[vdW-DF3-opt2] Ni₄PdAlGa₂ (space group P4/mmm) (remark: doubtful: it includes the strain energy of another functional's geometry): mixing energy relative to Ni₄PdAl₃ and Ni₄PdGa₃ in the P4/mmm structure = -4.136 meV per atom